DFT (r2SCAN) gives a (010)-oriented surface of monoclinic Pb4SnS4Se (Cm, monoclinic) (8.4 Å slab) a calculated direct gap E_g,dir of 1.549 eV.
vdW-DF2 predicts that a two-dimensional structure of monoclinic AsSe2 (C2/m, monoclinic) (N = 3 layers) has a m_e* of 0.21 mₑ.
DFT (PBEsol) predicts that a (11-20)-oriented surface of hexagonal CaLaPt4In2 (P-6m2, hexagonal) (11.5 Å slab) has a surface energy of 1.13 J m-2.
r2SCAN+SOC predicts that a (11-20)-oriented surface of trigonal CdZn3S2Te2 (P3m1, trigonal) (6.2 Å slab) has an EA of 3.54 eV.
BEEF-vdW predicts that tetragonal YPd6Sb (P4/mmm, tetragonal) has a cell volume per atom of 17.5 A^3/atom.
DFT (PBEsol) gives the neutral beryllium vacancy (VBe) in tetragonal BeZnTe2 (P-4m2, tetragonal) (32-atom supercell, elemental reference states) a formation energy of 1.95 eV.
hybrid DFT (HSE06) gives the neutral nitrogen vacancy (VN) (next to 2 Hf and 4 Ti) in monoclinic HfTi4C2N3 (C2/m, monoclinic) (30 atoms/cell) an average DOS within approximately ±0.4 eV of the Fermi level of 0.248 states/eV per atom.
rev-vdW-DF2 predicts that Sc2Hf5ZrN8 (I4/mmm) has a calculated bandgap of 0.00 eV.
DFT-LDA predicts that a neutral Al vacancy (next to 2 As and 2 P) in In2Al3PAs4 (I-4m2) (30-atom cell, from the pure elements) (remark: doubtful: it includes the strain energy of another functional's geometry) has a formation energy of 4.55 eV.
DFT-LDA predicts that monoclinic Ge5Si (C2/m, monoclinic) (remark: doubtful: it includes the strain energy of another functional's geometry) has a formation energy from the elements of 0.01 eV per atom.
DFT (PBEsol) gives a (010)-oriented surface of monoclinic LaScNiS3 (P2_1/m, monoclinic) (5.6 Å slab) a surface energy of 1.13 J m-2.
PET-OMat-S (machine-learned potential) predicts that MgCu2SnSe4 (Pmn21) has a Voigt–Reuss–Hill shear modulus of 19.76 GPa, a Hill Young's modulus E_H of 52.69 GPa, a Voigt-Reuss-Hill Poisson ratio ν_VRH of 0.333, a longitudinal sound velocity v_l (polycrystalline) of 4.007 km/s, a S-wave velocity of the polycrystalline material of 2.003 km/s and an elastic-constant Debye temperature T_D of 229.7 K.
DFT (PBEsol) gives the (110) surface of ZrAuZn2 (Fm-3m) (4.5 Å film) (remark: doubtful) an average DOS within approximately ±0.2 eV of the Fermi level of 0.741 states/eV per atom.
hybrid DFT (HSE06) gives substitutional sulfur on the nitrogen site (SN) (site 2 of 5) in monoclinic CsSrN9 (C2/c, monoclinic) (1 of 36 replaced) a substitutional energy of 0.72 eV.
HISS gives a (010)-oriented surface of orthorhombic Sc2IrCoGa4 (Amm2, orthorhombic) (8.1 Å slab) an average DOS within approximately ±0.2 eV of the Fermi level of 0.426 states/eV per atom.
DFT-LDA gives tetragonal WPd8 (I4/mmm, tetragonal) an average DOS within approximately ±0.4 eV of the Fermi level of 0.814 states/eV per atom.
r2SCAN+rVV10 predicts that substitutional antimony on the lead site (SbPb) (site 1 of 6) in trigonal Pb6SSe2Te3 (P3m1, trigonal) (1 of 18 replaced) has a substitutional energy of 1.73 eV.
B1WC gives triclinic KSb2Se4 (P-1, triclinic) a calculated largest spacing between adjacent energy levels near the Fermi level of 1.651 eV and a calculated electronic gap between occupied and empty levels of 1.651 eV.
SevenNet-l3i5 (machine-learned potential) gives the neutral oxygen vacancy (VO) (site 2 of 3) in tetragonal BaLaTi2O6 (P4/mmm, tetragonal) (30-atom supercell, elemental reference states) a formation energy of 5.28 eV.
DFT (r2SCAN) gives tetragonal SrPtAl6 (P4/mmm, tetragonal) a cell volume per atom of 19.9 A^3/atom.
DFT (r2SCAN) gives Ta3MoGa2C2 (P3m1) a unit-cell edge length a of 3.113 angstrom, a lattice constant c of 13.31 angstrom, a crystallographic density D_x of 11.93 g/cc, an average nearest-neighbor distance of 2.308 angstrom and a shortest interatomic distance of 2.116 angstrom.
r2SCAN+D3(BJ) gives a two-dimensional structure of monoclinic HfTaS2Se2 (C2/m, monoclinic) (1 ML) an average DOS within approximately ±0.2 eV of the Fermi level of 0.386 states/eV per atom.
r2SCAN+D3(BJ)-ATM gives the (010) surface of TiBi2 (Fddd) (7.6 Å film) a workfunction of 4.13 eV.
DFT (r2SCAN) gives a neutral Ge vacancy in Zr2PdGe2 (P4/mbm) (30-atom cell, from the pure elements) a formation energy of 2.31 eV.
rev-vdW-DF2 gives a (0001)-oriented surface of hexagonal NbRu3 (P6_3/mmc, hexagonal) (8.7 Å slab) (remark: doubtful: it includes the strain energy of another functional's geometry) a surface energy of 2.50 J m-2.
HSE12s gives orthorhombic CoRhCu2Al4 (Cmm2, orthorhombic) an average DOS within approximately ±0.4 eV of the Fermi level of 0.089 states/eV per atom.
BEEF-vdW predicts that substitutional arsenic on the selenium site (AsSe) (site 2 of 2) in monoclinic Pb7S4Se3 (C2/m, monoclinic) (1 of 9 replaced) (remark: doubtful: it includes the strain energy of another functional's geometry) has a substitutional energy of 1.91 eV.
optB86b-vdW gives neutral carbon at an interstitial site (C_i) in rhombohedral AlSnS2 (R-3m, rhombohedral) (28 atoms/cell) an average DOS within approximately ±0.4 eV of the Fermi level of 0.135 states/eV per atom.
BLYP gives tetragonal AgBi2SbTe4 (I4/mmm, tetragonal) (remark: doubtful: it includes the strain energy of another functional's geometry) an alloy formation enthalpy from the I4/mmm parent compounds AgSb3Te4 and AgBi3Te4 of 4.162 meV per atom.
mBEEF gives a (010)-oriented surface of monoclinic SrLaAgSe3 (P2_1/m, monoclinic) (8.5 Å slab) an ionisation energy of 5.27 eV.
DFT (r2SCAN) predicts that a (100)-oriented surface of tetragonal La2Au2Al (P4/mbm, tetragonal) (11.8 Å slab) has a surface energy of 1.13 J m-2.
DFT (r2SCAN) predicts that monoclinic ordered CdS0.75Se0.25 (C2/m, monoclinic) has a unit-cell edge length a of 12.93 angstrom, a lattice constant b of 3.898 angstrom and a lattice constant c of 6.756 angstrom.